Simulation summary

When an extra silver atom in CH₂-bridged organosilicate glass (SiCOH) with a CH₂ bridge fraction of 0.25 (charge state 0, averaged over the lowest-energy site in each cell) is calculated with DFT-r2SCAN (remark: this method missed its lab check; the glass is a bond-switching model), the distance from Ag to its nearest atom is 2.77 Å.